A Zn atom (neighbours O at 1.87, 1.87 and 1.89 Å; nearest metal Zn at 3.10 Å; 2.71 Å from the defect) at an O vacancy (charge +2; the missing O was bonded to 1 In and 3 Zn; nearest metals Zn at 2.0 Å, Zn at 2.3 Å, In at 2.6 Å, Zn at 2.7 Å and Zn at 3.3 Å) in non-crystalline In-Zn oxide of metal composition In:Zn = 1:3 was studied in LAK ΔSCF on r²SCAN geometries (remark: not checked against measurements; a learned potential made the glass; without the cell's charged background, about 0.2 eV higher per unit of positive charge), where its Zn 2p core-level shift (CLS) from the mean Zn binding energy in the pristine film equals 0.23 eV.

A Zn atom (bonded to 4 O at 2.04 to 2.13 Å; 1.9 Å from the defect's centre; 1.6 Å into the amorphous In3GaZn2O8 from the interface) at an O vacancy (charge 0; 1.6 Å into the amorphous In3GaZn2O8 from the interface) in a stack of amorphous HfO2 on amorphous In3GaZn2O8 was studied in r²SCAN ΔSCF on HSE06 geometries (remark: atoms' shifts narrowly missed their lab check; one small model of the interface), where its XPS binding-energy shift of Zn 2p from the same atom's defect-free value equals -0.13 eV.

A Zn atom (with a share of the trapped electrons; neighbours O at 1.98, 2.00 and 2.00 Å; nearest metal Ga at 2.33 Å; 4.2 Å from the defect) at interstitial H (charge -1; as a hydroxyl; nearest metals Zn at 2.3 Å, Ga at 2.3 Å, Ga at 2.5 Å, Ga at 3.2 Å and Zn at 3.3 Å) in non-crystalline Ga-Zn oxide of metal composition Ga:Zn = 1:1 was studied in r²SCAN ΔSCF (remark: not checked against measurements; a learned potential made the glass; it may ionize in a larger cell; metals trap two of the electrons, and in HSE06 such forms are almost never as stable as charge +1; includes a lasting rearrangement of the glass; without the cell's charged background, about 0.2 eV higher per unit of positive charge), where its Zn 2p core-level shift (CLS) from the mean Zn binding energy in the pristine film equals -0.58 eV.

Within LAK ΔSCF on r²SCAN geometries, a Zn atom (neighbours O at 1.95, 1.96, 2.00 and 2.12 Å; nearest metal Zn at 2.82 Å) in non-crystalline In-Zn oxide of metal composition In:Zn = 1:1 (non-defective cell, melt-quench realization 1) (remark: not checked against measurements; a learned potential made the glass) is found to have a Zn 2p core-level shift (CLS) from the mean Zn binding energy in the pristine film of 0.25 eV.

A Zn atom (neighbours O at 1.90, 1.95, 2.06 and 2.08 Å; nearest metal Ga at 2.73 Å) in amorphous InGaZnO_x (In/Ga/Zn molar ratio 1/2/1) (non-defective cell, melt-quench realization 4) was studied in HSE06 ΔSCF on r²SCAN geometries (remark: not checked against measurements; a learned potential made the glass), where its Zn 2p core-level shift (CLS) from the mean Zn binding energy in the pristine film equals 0.17 eV.

A Zn atom (neighbours O at 1.95, 1.99, 2.03 and 2.04 Å; nearest metal Zn at 2.95 Å; 2.43 Å from the defect) at interstitial H (charge +1; as a hydroxyl; nearest metals Ga at 2.3 Å, Zn at 2.4 Å, Zn at 2.5 Å, Ga at 2.6 Å and Zn at 3.2 Å) in amorphous InGaZnO4 (cooled at 3 K/ps) was studied in HSE06 ΔSCF on r²SCAN geometries (remark: not checked against measurements; a learned potential made the glass; without the cell's charged background, about 0.2 eV higher per unit of positive charge), where its Zn 2p core-level shift (CLS) from the mean Zn binding energy in the pristine film equals 0.48 eV.

Within LAK ΔSCF on r²SCAN geometries, a Zn atom (neighbours O at 1.94, 2.00, 2.01 and 2.11 Å; nearest metal Zn at 2.87 Å) in amorphous InGaZnO_x (In/Ga/Zn molar ratio 1/3/6) (non-defective cell, melt-quench realization 4) (remark: not checked against measurements; a learned potential made the glass) is found to have a Zn 2p core-level shift (CLS) from the mean Zn binding energy in the pristine film of 0.56 eV.

A Zn atom (neighbours O at 1.95, 1.95, 2.17, 2.17 and 2.21 Å; nearest metal Ga at 2.94 Å) in amorphous In-Ga-Zn oxide (In:Ga:Zn = 1:3:2) (defect-free, quenched sample 2) was studied in LAK ΔSCF on r²SCAN geometries (remark: not checked against measurements; a learned potential made the glass), where its Zn 2p core-level shift (CLS) from the mean Zn binding energy in the pristine film equals 0.11 eV.

A Zn atom (neighbours O at 1.97, 1.97, 1.98 and 2.11 Å; nearest metal Zn at 2.79 Å; 2.51 Å from the defect) at an O vacancy (charge +2; the missing O was bonded to 1 In and 3 Zn; nearest metals Zn at 1.8 Å, Zn at 2.4 Å, Zn at 2.5 Å, Zn at 2.9 Å and In at 3.2 Å) in amorphous InGaZnO_x (In/Ga/Zn molar ratio 5/1/6) was studied in LAK ΔSCF on r²SCAN geometries (remark: not checked against measurements; a learned potential made the glass; without the cell's charged background, about 0.2 eV higher per unit of positive charge), where its Zn 2p core-level shift (CLS) from the mean Zn binding energy in the pristine film equals 0.05 eV.

Within HSE06 ΔSCF on r²SCAN geometries, a Zn atom (neighbours O at 1.89, 1.90, 1.95 and 1.98 Å; nearest metal Zn at 2.70 Å; 2.35 Å from the defect) at an O vacancy (charge +2; the missing O was bonded to 2 In and 1 Zn; nearest metals In at 2.2 Å, Zn at 2.4 Å, In at 2.4 Å, In at 3.1 Å and Zn at 3.2 Å) in amorphous InGaZnO_x (In/Ga/Zn molar ratio 2/1/1) (remark: not checked against measurements; a learned potential made the glass; without the cell's charged background, about 0.2 eV higher per unit of positive charge) is found to have a Zn 2p core-level shift (CLS) from the mean Zn binding energy in the pristine film of 0.15 eV.

A Zn atom (neighbours O at 1.92, 2.01 and 2.13 Å; H at 1.59 Å; nearest metal Zn at 2.86 Å; 1.59 Å from the defect) at interstitial H (charge -1; as H on metal; nearest metals Zn at 1.6 Å, Zn at 1.7 Å, In at 2.9 Å, In at 3.1 Å and Zn at 3.3 Å) in amorphous InGaZnO_x (In/Ga/Zn molar ratio 2/1/3) was studied in HSE06 ΔSCF on r²SCAN geometries (remark: not checked against measurements; a learned potential made the glass; usually not the lowest form at this charge; without the cell's charged background, about 0.2 eV higher per unit of positive charge), where its Zn 2p core-level shift (CLS) from the mean Zn binding energy in the pristine film equals 0.42 eV.

A Zn atom (with a share of the trapped electrons; neighbours O at 1.95, 2.03 and 2.06 Å; nearest metal Ga at 2.42 Å; 1.85 Å from the defect) at an O vacancy (charge 0; the missing O was bonded to 1 In, 1 Ga and 2 Zn; nearest metals Ga at 1.8 Å, Zn at 1.9 Å, Zn at 2.4 Å, In at 2.5 Å and In at 3.4 Å) in amorphous InGaZnO_x (In/Ga/Zn molar ratio 3/1/2) was studied in LAK ΔSCF on r²SCAN geometries (remark: not checked against measurements; a learned potential made the glass), where its Zn 2p core-level shift (CLS) from the mean Zn binding energy in the pristine film equals -0.06 eV.

A Zn atom (with a share of the trapped electrons; neighbours O at 1.94, 2.03 and 2.07 Å; nearest metal Zn at 2.59 Å; 4.35 Å from the defect) at interstitial H (charge -1; as a hydroxyl; nearest metals Zn at 2.3 Å, Zn at 2.4 Å, Ga at 2.6 Å, Ga at 2.6 Å and Ga at 2.9 Å) in non-crystalline Ga-Zn oxide of metal composition Ga:Zn = 1:2 was studied in HSE06 ΔSCF on r²SCAN geometries (remark: not checked against measurements; a learned potential made the glass; metals trap two of the electrons, and in HSE06 such forms are almost never as stable as charge +1; without the cell's charged background, about 0.2 eV higher per unit of positive charge), where its Zn 2p core-level shift (CLS) from the mean Zn binding energy in the pristine film equals -0.07 eV.

Within LAK ΔSCF on r²SCAN geometries, a Zn atom (with a share of the trapped electrons; neighbours O at 1.97, 1.98 and 2.47 Å; nearest metal In at 2.53 Å; 2.32 Å from the defect) at interstitial H (charge -1; as a hydroxyl; nearest metals Zn at 2.3 Å, In at 2.5 Å, In at 2.6 Å, In at 2.6 Å and In at 2.8 Å) in amorphous InGaZnO_x (In/Ga/Zn molar ratio 4/1/1) (remark: not checked against measurements; a learned potential made the glass; it may ionize in a larger cell; metals trap two of the electrons, and in HSE06 such forms are almost never as stable as charge +1; without the cell's charged background, about 0.2 eV higher per unit of positive charge) is found to have a Zn 2p core-level shift (CLS) from the mean Zn binding energy in the pristine film of -0.07 eV.

A complex of a vacant O site and Zn replacing In (VO–ZnIn) in bixbyite indium(III) oxide (charge +1, on the In site with 6 O at 2.13 to 2.23 Å, atom: Zn with 5 O at 2.01 to 2.17 Å, part of the defect) was studied in HSE06 ΔSCF on r²SCAN geometries (remark: such values missed their lab check, which had only other elements), where its Zn 2p core-level binding energy shift relative to substitutional Zn on the In site in charge state -1 equals 1.01 eV.

A Zn atom (neighbours O at 1.93, 1.95, 1.96 and 2.05 Å; nearest metal Zn at 3.02 Å; 2.3 Å from the defect) at interstitial H (charge +1; as a hydroxyl; nearest metals Zn at 2.3 Å, In at 2.6 Å, In at 2.8 Å, In at 2.9 Å and Zn at 3.2 Å) in non-crystalline In-Zn oxide of metal composition In:Zn = 1:2 was studied in LAK ΔSCF on r²SCAN geometries (remark: not checked against measurements; a learned potential made the glass; without the cell's charged background, about 0.2 eV higher per unit of positive charge), where its Zn 2p core-level shift (CLS) from the mean Zn binding energy in the pristine film equals -0.05 eV.

Within PBEsol ΔSCF on r²SCAN geometries, Nb on Zn's site in wurtzite ZnO in P63mc (charge +3, atom: Zn with 3 O at 1.90 Å, 5.4 Å from the defect) (remark: such values missed their lab check, which had only other elements) is found to have an EB(Zn 2p) − EB(Zn 2p, perfect crystal) of 1.56 eV.

Within HSE06 ΔSCF on r²SCAN geometries, a Zn atom (neighbours O at 1.89, 1.92, 1.95 and 2.09 Å; nearest metal Ga at 2.91 Å; 2.39 Å from the defect) at interstitial H (charge +1; as a hydroxyl; nearest metals Zn at 2.4 Å, Zn at 2.6 Å, In at 2.7 Å, In at 2.7 Å and In at 2.8 Å) in amorphous InGaZnO_x (In/Ga/Zn molar ratio 2/2/1) (remark: not checked against measurements; a learned potential made the glass; without the cell's charged background, about 0.2 eV higher per unit of positive charge) is found to have a Zn 2p core-level shift (CLS) from the mean Zn binding energy in the pristine film of 0.11 eV.

Within r²SCAN ΔSCF on HSE06 geometries, a Zn atom (bonded to 5 O at 1.98 to 2.30 Å; 2.7 Å from the defect's centre; 0.2 Å into the amorphous InGaZnO4 from the interface) at an O vacancy with added F (charge +1; 2.1 Å into the amorphous SiO2 from the interface) in a stack of a-SiO₂-coated a-InGaZnO₄ (remark: atoms' shifts narrowly missed their lab check; one small model of the interface; includes a wider rearrangement of the stack; atoms move off their sites) is found to have a XPS binding-energy shift of Zn 2p from the same atom's defect-free value of 0.58 eV.

A Zn atom (neighbours O at 1.94, 1.94, 1.96 and 2.04 Å; nearest metal Zn at 2.97 Å) in amorphous InGaZnO_x (In/Ga/Zn molar ratio 5/1/3) (non-defective cell, melt-quench realization 2) was studied in LAK ΔSCF on r²SCAN geometries (remark: not checked against measurements; a learned potential made the glass), where its Zn 2p core-level shift (CLS) from the mean Zn binding energy in the pristine film equals -0.20 eV.

Within HSE06 ΔSCF on r²SCAN geometries, a Zn atom (with a share of the trapped electrons; neighbours O at 1.94, 1.98 and 2.06 Å; nearest metal In at 2.85 Å; 4.37 Å from the defect) at interstitial H (charge -1; as a hydroxyl; nearest metals Zn at 2.3 Å, Zn at 2.4 Å, Zn at 2.4 Å, Zn at 2.5 Å and In at 2.8 Å) in non-crystalline In-Zn oxide of metal composition In:Zn = 1:5 (remark: not checked against measurements; a learned potential made the glass; it may ionize in a larger cell; metals trap two of the electrons, and in HSE06 such forms are almost never as stable as charge +1; without the cell's charged background, about 0.2 eV higher per unit of positive charge) is found to have a Zn 2p core-level shift (CLS) from the mean Zn binding energy in the pristine film of -0.16 eV.

A Zn atom (neighbours O at 1.93, 1.93, 1.98 and 2.11 Å; nearest metal Zn at 2.81 Å) in amorphous In-Ga-Zn oxide (In:Ga:Zn = 1:1:2) (defect-free, quenched sample 2) was studied in HSE06 ΔSCF on r²SCAN geometries (remark: not checked against measurements; a learned potential made the glass), where its Zn 2p core-level shift (CLS) from the mean Zn binding energy in the pristine film equals 0.08 eV.

A complex of Zn replacing Al and C replacing Al (ZnAl–CAl) in corundum (aluminum oxide) (charge 0, atom: Zn with 6 O at 1.91 to 2.19 Å, part of the defect) was studied in r²SCAN ΔSCF (remark: such values missed their lab check, which had only other elements), where its Zn 2p core-level binding energy shift relative to substitutional Zn on the Al site in charge state -1 equals 0.80 eV, its initial-state Zn 2p binding-energy shift with respect to the Zn_Al defect with charge -1 equals 0.81 eV and its Zn 2p XPS shift due to final-state effects (referenced to zinc substituting for aluminum in the -1 charge state) equals -0.01 eV.

Within PBEsol ΔSCF on HSE06 geometries, a Zn atom (bonded to 4 O at 1.91 to 2.10 Å; 1.8 Å into the amorphous InGaZnO4 from the interface) in a stack of a-Al₂O₃-coated a-InGaZnO₄ (remark: atoms' shifts narrowly missed their lab check; one small model of the interface) is found to have an EB − ⟨EB⟩ for Zn 2p (average taken inside the amorphous InGaZnO₄) of 0.25 eV, an initial-state contribution to the Zn 2p core-level shift relative to the mean line inside the amorphous InGaZnO₄ of 0.10 eV and a Zn 2p binding-energy shift due to final-state effects (reference: average line inside the amorphous InGaZnO₄ film) of 0.15 eV.